Computed values

According to SevenNet-l3i5 (machine-learned potential), Vac_Li (q = 0) (next to 1 Co, 5 Li and 4 N) in Li3CoN2 (C2/c, no. 15) (24-atom cell, chemical potentials of the pure elements) has a formation enthalpy of 0.6 eV.
At the DFT (PBEsol) level, a neutral H interstitial in Fe (Fm-3m) (27-atom cell, from the pure elements) shows a formation enthalpy of -0.1 eV.
At the DFT (PBEsol) level, Vac_Pt (q = 0) in PtNiCuAl2 (P3m1, no. 156) (30-atom cell, chemical potentials of the pure elements) shows a formation enthalpy of 2.5 eV.
At the PET-OMat-S (machine-learned potential) level, a neutral Al vacancy in In2AlSb3 (P3m1) (24-atom cell, from the pure elements) shows a formation enthalpy of 2.1 eV.
According to PET-OMAD-S (machine-learned potential), a neutral Mo vacancy in W4MoN5 (P-6m2) (40-atom cell, from the pure elements) has a formation enthalpy of -1.4 eV.
According to AM05, N_i (q = 0) in D022 vanadium trialuminide (supercell size: 36 atoms, chemical potential limit: V-rich) (remark: doubtful: it includes the strain energy of another functional's geometry) has a formation enthalpy of 0.1 eV.
At the r2SCAN+D3(BJ) level, Vac_Cu (q = 0) in vulcanite cupric telluride (Pmmn, no. 59) (supercell size: 32 atoms, chemical potential limit: Te-rich) shows a formation enthalpy of 0.2 eV.
At the SevenNet-0 (machine-learned potential) level, Vac_Ga (q = 0) in Au4Al5Ga3 (P-43m, no. 215) (24-atom cell, chemical potentials of the pure elements) shows a formation enthalpy of 0.7 eV.
At the DFT (PBE) level, F_i (q = 0) in B1 scandium(III) nitride (supercell size: 32 atoms, chemical potential limit: Sc-rich) shows a formation enthalpy of 1.1 eV.
According to PET-OMat-S+D3(BJ) (machine-learned potential), a neutral Se interstitial in trigonal Se (P3221) (27-atom cell, from the pure elements) has a formation enthalpy of 1.6 eV.
At the PET-OMat-S (machine-learned potential) level, a neutral Pt vacancy (next to 1 S and 5 Se) in SnPt3SSe7 (Pm) (24-atom cell, from the pure elements) (remark: doubtful: it includes the strain energy of another functional's geometry) shows a formation enthalpy of 2.7 eV.
At the DFT (PBEsol) level, Vac_Se (q = 0) (site 2 of 4) in GeSb2Se4 (R3m, no. 160) (28-atom cell, chemical potentials of the pure elements) (remark: doubtful: it includes the strain energy of another functional's geometry) shows a formation enthalpy of 1.7 eV.
At the DFT (PBE) level, Vac_Zn (q = 0) (site 3 of 3) in MgHgZn3S5 (Cm, no. 8) (30-atom cell, chemical potentials of the pure elements) shows a formation enthalpy of 3.8 eV.
At the rSCAN level, Vac_P (q = 0) in InGaPSb (P3m1, no. 156) (36-atom cell, chemical potentials of the pure elements) (remark: doubtful: it includes the strain energy of another functional's geometry) shows a formation enthalpy of 1.2 eV.
At the DFT (PBE) level, Vac_N (q = 0) (site 1 of 2) in beta-niobium subnitride (P-31m, no. 162) (supercell size: 27 atoms, chemical potential limit: Nb-rich) (remark: doubtful: it includes the strain energy of another functional's geometry) shows a formation enthalpy of 0.4 eV.
At the DFT-LDA level, Vac_Sb (q = 0) (next to 2 Cd, 6 Na and 1 Sr) in Na2SrCdSb2 (Pmc21, no. 26) (24-atom cell, chemical potentials of the pure elements) (remark: doubtful: it includes the strain energy of another functional's geometry) shows a formation enthalpy of 2.3 eV.
At the PBE+D3(BJ) level, Vac_Li (q = 0) in LiB2C4 (Cmmm, no. 65) (28-atom cell, chemical potentials of the pure elements) (remark: doubtful: it includes the strain energy of another functional's geometry) shows a formation enthalpy of 2.6 eV.
At the MACE-MPA-0+D3(BJ) (machine-learned potential) level, Vac_O (q = 0) (site 2 of 3) in ZrTi3O8 (C222, no. 21) (36-atom cell, chemical potentials of the pure elements) shows a formation enthalpy of 5.1 eV.
According to PBE+D3(BJ), a neutral Te vacancy (site 3 of 5) in Mg2Cd3Te5 (Cm) (30-atom cell, from the pure elements) (remark: doubtful: it includes the strain energy of another functional's geometry) has a formation enthalpy of 3.7 eV.
At the r2SCAN+D3(BJ)-ATM level, Li_i (q = 0) in In6Ga2PAs7 (Pm, no. 6) (32-atom cell, chemical potentials of the pure elements) (remark: doubtful: it includes the strain energy of another functional's geometry) shows a formation enthalpy of -0.1 eV.
According to PBE+D3(BJ), Mo_W (q = 0) in WMoP2Cl2 (P3m1, no. 156) ((0001) biaxial strain ε = +2.25%, 24-atom cell, relative to the pure elements) has a formation enthalpy of -0.4 eV.
At the PET-OMat-S (machine-learned potential) level, Vac_Te (q = 0) (next to 1 Bi and 2 Sb) in a sheet of BiSbSeTe2 (20-atom cell, chemical potentials of the pure elements) shows a formation enthalpy of 1.5 eV.
According to PW91, a neutral C interstitial in TaNbC2 (R-3m) (28-atom cell, from the pure elements) (remark: doubtful: it includes the strain energy of another functional's geometry) has a formation enthalpy of 5.6 eV.
At the DFT (r2SCAN) level, a neutral Mo-on-Hf antisite (6-fold site) in HfMoN2 (P3) (36-atom cell, from the pure elements) (remark: doubtful) shows a formation enthalpy of 3.7 eV.
At the DFT (PBEsol) level, Vac_Rh (q = 0) in Rh (elemental rhodium) (Fm-3m, no. 225) (27-atom cell, chemical potentials of the pure elements) shows a formation enthalpy of 2.4 eV. Experiment gives Rh (Fm-3m) a vacancy formation energy of 1.71 eV.
At the DFT (r2SCAN) level, a neutral K vacancy in KZnLaH6 (P3m1) (54-atom cell, from the pure elements) shows a formation enthalpy of 2.4 eV.
At the DFT (r2SCAN) level, Vac_Hf (q = 0) in Hf2ZrTiO8 (I-42m, no. 121) (24-atom cell, chemical potentials of the pure elements) shows a formation enthalpy of 16.6 eV.
At the PET-OMAD-S (machine-learned potential) level, Y_i (q = 0) in Y2AlInN4 (R3m, no. 160) (32-atom cell, chemical potentials of the pure elements) shows a formation enthalpy of 3.1 eV.
According to PET-OMat-S (machine-learned potential), S_Pt (q = 0) (site 1 of 3) in Pt3SSe5 (P3m1, no. 156) (36-atom cell, chemical potentials of the pure elements) (remark: doubtful: it includes the strain energy of another functional's geometry) has a formation enthalpy of 2.6 eV.
At the DFT (PBEsol) level, Vac_Ta (q = 0) in TaSiC2 (R3m, no. 160) (28-atom cell, chemical potentials of the pure elements) shows a formation enthalpy of 3.8 eV.
At the DFT (PBEsol) level, Vac_O (q = 0) (site 2 of 2) in anhydrite-type NaO4Cl (36-atom cell, chemical potentials of the pure elements) shows a formation enthalpy of 0.4 eV.
According to DFT-LDA, a neutral Ga-on-In antisite in InGaS2 (P-6m2) (32-atom cell, from the pure elements) (remark: doubtful: it includes the strain energy of another functional's geometry) has a formation enthalpy of -0.2 eV.